## CdZnSnSe4 [I-4], neutral O interstitial, 35-atom cell
hybrid DFT (HSE06) results
calculated maximum bandgap in the neighbourhood of the Fermi energy: 1.853 eV
calculated ε(lowest unoccupied) − ε(highest occupied): 1.853 eV

## Cd7S2Se3Te2 [Cm], Sb substituting for Te (site 2 of 2), 1 in 6
hybrid DFT (HSE06) results
calculated maximum bandgap in the neighbourhood of the Fermi energy: 0.240 eV
calculated ε(lowest unoccupied) − ε(highest occupied): 0.000 eV

## Mg4SnSiO8 [C2/m], neutral Sn-on-Mg antisite (4-fold site), 28-atom cell
DD-RSH-CAM+SOC results
calculated maximum bandgap in the neighbourhood of the Fermi energy: 4.285 eV
calculated ε(lowest unoccupied) − ε(highest occupied): 4.285 eV

## MgCd2Zn3Se6 [Cm], Cl substituting for Se (next to 3 Cd and 1 Zn), 8.33% Cl
r2SCAN+SOC results
calculated maximum bandgap in the neighbourhood of the Fermi energy: 1.376 eV
calculated ε(lowest unoccupied) − ε(highest occupied): 0.000 eV